First-principles data

Compound	Space group	Case	Functional	Remark	ΔE_sub [eV]
MnMg2O3	C2/m	lithium substituting for magnesium, 1 out of 8	DFT (r2SCAN)	-	1.3
ZrHf2Al4C6	R3m	silicon substituting for carbon (site 2 of 6), 1 out of 24	r²SCAN+SOC	doubtful: it includes the strain energy of another functional's geometry	3.7